compound; system; functional; remark; result
amorphous In-Ga-Zn-O (In:Ga:Zn = 3:2:1); "Ga atom (bonded to 6 O; 3.42 Å from the defect) at interstitial H (charge -1; as a hydroxyl; nearest metals In at 2.6 Å, In at 2.6 Å, Ga at 2.7 Å, In at 2.7 Å and Ga at 3.0 Å)"; LAK on r2SCAN geometries; "such values missed their lab check; a learned potential made the glass; it may ionize in a larger cell; metals trap two of the electrons, and in HSE06 such forms are almost never as stable as charge +1"; gallium-71 quadrupolar coupling C_Q -15.6 MHz
amorphous Ga-Zn oxide (Ga:Zn = 2:1); "Ga atom (bonded to 5 O; to 4 O without the defect; 3.68 Å from the defect) at an O vacancy with one H 3.6 Å away (charge -1; as H on metal; the missing O was bonded to 2 Ga and 1 Zn; the metals nearest to the vacant site are Ga at 1.5 Å, Ga at 1.6 Å, Zn at 2.1 Å, Ga at 3.2 Å and Ga at 3.2 Å)"; DFT-r2SCAN; "such values missed their lab check; a learned potential made the glass; metals trap two of the electrons; includes a lasting rearrangement of the glass"; "gallium-71 quadrupolar coupling C_Q 16.4 MHz; asymmetry parameter η of the electric field gradient tensor 0.59"
amorphous Ga-Zn mixed oxide with a molar Ga-to-Zn ratio of 5:1; "Ga atom (with a share of the trapped electrons; neighbours O at 1.84, 1.89 and 1.93 Å; nearest metal Ga at 2.39 Å; 2.46 Å from the defect) at an O vacancy holding one H (charge -1; as H on metal; the missing O was bonded to 3 Ga; nearest metals Ga at 1.9 Å, Ga at 2.0 Å, Ga at 2.5 Å, Ga at 2.9 Å and Zn at 3.0 Å)"; LAK on r2SCAN geometries; "such values missed their lab check; a learned potential made the glass; metals trap two of the electrons; includes a lasting rearrangement of the glass"; "gallium-71 quadrupolar coupling C_Q 19.6 MHz; asymmetry parameter η of the electric field gradient tensor 0.55"
amorphous In-Ga-Zn-O (In:Ga:Zn = 1:4:1); Ga atom (bonded to 4 O at 1.83 to 1.89 Å) (the higher in coupling of 2 such), defect-free, quenched sample 4; r2SCAN with semicore states; "such values missed their lab check; a learned potential made the glass"; gallium-71 quadrupolar coupling C_Q 17.1 MHz
amorphous In-Ga mixed oxide with a molar In-to-Ga ratio of 1:2; "Ga atom (bonded to 5 O; 3.49 Å from the defect) at an O vacancy holding one H (charge +1; as H on metal; the missing O was bonded to 2 In and 1 Ga; nearest metals Ga at 1.7 Å, In at 2.1 Å, In at 2.3 Å, Ga at 3.4 Å and Ga at 3.5 Å)"; LAK on r2SCAN geometries; "such values missed their lab check; a learned potential made the glass"; gallium-71 quadrupolar coupling C_Q 24.8 MHz
amorphous Ga2O3 (a-Ga2O3); Ga atom (bonded to 4 O at 1.85 to 1.92 Å), defect-free, quenched sample 6; LAK on r2SCAN geometries; "such values missed their lab check; a learned potential made the glass"; gallium-71 quadrupolar coupling C_Q 7.6 MHz
amorphous Ga-Zn mixed oxide with a molar Ga-to-Zn ratio of 1:1; Ga atom (bonded to 4 O at 1.83 to 1.89 Å), defect-free, quenched sample 6; r2SCAN with semicore states; "such values missed their lab check; a learned potential made the glass"; gallium-71 quadrupolar coupling C_Q 20.4 MHz
amorphous In-Ga-Zn-O (In:Ga:Zn = 10:1:1); "Ga atom (bonded to 4 O; 3.82 Å from the defect) at an O vacancy with one H 2.3 Å away (charge -1; as H on metal; the missing O was bonded to 3 In; the metals nearest to the vacant site are In at 1.5 Å, In at 1.9 Å, In at 2.3 Å, In at 3.1 Å and In at 3.5 Å)"; LAK on r2SCAN geometries; "such values missed their lab check; a learned potential made the glass; it may ionize in a larger cell; metals trap two of the electrons, and in HSE06 such forms are almost never as stable as charge +1"; gallium-71 quadrupolar coupling C_Q 13.6 MHz
amorphous In-Ga mixed oxide with a molar In-to-Ga ratio of 1:5; Ga atom (bonded to 5 O at 1.90 to 1.99 Å), defect-free, quenched sample 6; r2SCAN with semicore states; "such values missed their lab check; a learned potential made the glass; the sign means little, as η is near 1"; gallium-71 quadrupolar coupling C_Q -10.9 MHz
amorphous In-Ga oxide (In:Ga = 1:1); "Ga atom (bonded to 4 O; to 5 O without the defect; 2.27 Å from the defect) at an O vacancy holding one H (charge -1; as H on metal; the missing O was bonded to 2 In and 2 Ga; nearest metals Ga at 1.9 Å, In at 2.1 Å, In at 2.2 Å, Ga at 2.3 Å and Ga at 3.6 Å)"; LAK on r2SCAN geometries; "such values missed their lab check; a learned potential made the glass; metals trap two of the electrons, and in HSE06 such forms are almost never as stable as charge +1"; gallium-71 quadrupolar coupling C_Q 31.9 MHz
amorphous In-Ga-Zn oxide (In:Ga:Zn = 1:3:2); "Ga atom (bonded to 4 O; 3.17 Å from the defect) at an O vacancy holding one H (charge -1; as H on metal; the missing O was bonded to 2 Ga and 1 Zn; nearest metals Ga at 1.5 Å, Ga at 1.7 Å, Zn at 2.3 Å, Ga at 3.2 Å and Ga at 3.3 Å)"; DFT-r2SCAN; "such values missed their lab check; a learned potential made the glass; metals trap two of the electrons, and in HSE06 such forms are almost never as stable as charge +1"; "gallium-71 quadrupolar coupling C_Q 18.0 MHz; asymmetry parameter η of the electric field gradient tensor 0.77"
amorphous In-Ga-Zn-O (In:Ga:Zn = 2:3:1); Ga atom (bonded to 4 O at 1.82 to 1.91 Å) (the higher in coupling of 2 such), defect-free, quenched sample 7; r2SCAN with semicore states; "such values missed their lab check; a learned potential made the glass; the sign means little, as η is near 1"; gallium-71 quadrupolar coupling C_Q 27.1 MHz
amorphous In-Ga-Zn oxide (In:Ga:Zn = 1:2:1); Ga atom (bonded to 5 O at 1.89 to 2.11 Å), defect-free, quenched sample 8; LAK on r2SCAN geometries; "such values missed their lab check; a learned potential made the glass"; gallium-71 quadrupolar coupling C_Q -19.2 MHz
amorphous In-Ga-Zn-O (In:Ga:Zn = 2:1:2); "Ga atom (bonded to 4 O; to 5 O without the defect; 2.86 Å from the defect) at interstitial H (charge +1; as a hydroxyl; nearest metals Zn at 2.3 Å, Ga at 2.5 Å, Zn at 2.5 Å, In at 2.7 Å and Ga at 2.9 Å)"; DFT-r2SCAN; "such values missed their lab check; a learned potential made the glass; the sign means little, as η is near 1"; "gallium-71 quadrupolar coupling C_Q 14.7 MHz; asymmetry parameter η of the electric field gradient tensor 0.98"
InGaZnO4 in a low-density amorphous state at 5.53 g/cm³; "Ga atom (bonded to 5 O; 2.34 Å from the defect) at interstitial H (charge +1; as a hydroxyl; nearest metals Ga at 2.3 Å, Zn at 2.4 Å, Zn at 2.5 Å, Zn at 2.5 Å and Ga at 2.9 Å)"; HSE06 on r2SCAN geometries; "such values missed their lab check; a learned potential made the glass"; gallium-71 quadrupolar coupling C_Q 15.3 MHz
amorphous In-Ga mixed oxide with a molar In-to-Ga ratio of 2:1; Ga atom (bonded to 5 O at 1.88 to 1.95 Å), defect-free, quenched sample 7; LAK on r2SCAN geometries; "such values missed their lab check; a learned potential made the glass"; gallium-71 quadrupolar coupling C_Q 20.6 MHz